First-principles data

Nd4GeO8 [Pnma]
functional: r2SCAN
number of 2p electrons per oxygen atom in filled states: 4.9
normalized first moment of the occupied O 2p projected density of states about the VBM: -1.83 eV

Co₃Pd₅ [Cmmm]
functional: r2SCAN
net magnetization: 0.81 T
spin polarization of the density of states at the Fermi level: -61 %